Calculated properties

orthorhombic FeCoPdNi in Pmmm, copper-on-cobalt substitution, 12.5% Cu-doped by PBEsol => density of electronic states g(E) within roughly 0.4 eV on either side of the Fermi level 0.806 states/eV per atom, spin polarization near E_F -55.62 %, total spin magnetic moment of the cell 42.35 Bohr magnetons, largest local magnetic moment (spin contribution) 2.877 Bohr magnetons
monoclinic NiPt3GeSi3 in Pm by PBEsol => density of electronic states g(E) within roughly 0.4 eV on either side of the Fermi level 0.286 states/eV per atom
monoclinic Si5C3 in Pm by r²SCAN => density of electronic states g(E) within roughly 0.4 eV on either side of the Fermi level 0.119 states/eV per atom
Sn4Ge7Si in P3m1 by LDA => density of electronic states g(E) within roughly 0.4 eV on either side of the Fermi level 0.147 states/eV per atom
trigonal TaSnS4 in P-3m1, neutral tin vacancy defect, supercell of 24 atoms by PBE+D3(BJ) => density of electronic states g(E) within roughly 0.4 eV on either side of the Fermi level 0.640 states/eV per atom
WC-type NbN, at a (0001) biaxial strain of +0.75% by WC => density of electronic states g(E) within roughly 0.4 eV on either side of the Fermi level 0.139 states/eV per atom
A15 V3Sn in Pm-3n by WC (remark: doubtful) => density of electronic states g(E) within roughly 0.4 eV on either side of the Fermi level 1.234 states/eV per atom
orthorhombic Al4N3As in Amm2 by TPSS => density of electronic states g(E) within roughly 0.4 eV on either side of the Fermi level 0.102 states/eV per atom